{"compound": "hexagonal RuCo2PdGe2", "space_group": "P-6m2", "system": "at 10 GPa", "method": "GGA-PBE", "change in volume [%]": -5.320}
{"compound": "hexagonal VWAs2Cl2", "space_group": "P-6m2", "system": "at 6 GPa", "method": "PBE+D3(BJ)", "change in volume [%]": -7.324}